Calculated properties

β-Si3N4, Mn_i by DFT (r2SCAN) => distance from the Mn atom to its nearest neighbour, N (charge +2) 2.41 Å, distance from the Mn atom to its nearest neighbour, N (charge +1) 2.45 Å, distance from the Mn atom to its nearest neighbour, Si (charge -2) 2.35 Å, distance from the Mn atom to its nearest neighbour, Si (charge -3) 2.35 Å, distance from the Mn atom to its nearest neighbour, Si (charge -4) 2.13 Å
InAl7N8 (space group Cm), Mn on Al's site, an ordered alloy, on the 4b site with 4 N neighbours at a mean 1.90 Å by DD-RSH-CAM => distance from the Mn atom to its nearest neighbour, N (charge -1) 2.09 Å, displacement of the Mn atom from the lattice site (charge -1) 0.03 Å
h-BN, Mn_B by r2SCAN+rVV10 => distance from the Mn atom to its nearest neighbour, N (charge +1) 1.77 Å, displacement of the Mn atom from the lattice site (charge +1) 0.99 Å, distance from the Mn atom to its nearest neighbour, N (charge 0) 1.81 Å, displacement of the Mn atom from the lattice site (charge 0) 1.10 Å, distance from the Mn atom to its nearest neighbour, N (charge -1) 1.92 Å, displacement of the Mn atom from the lattice site (charge -1) 1.20 Å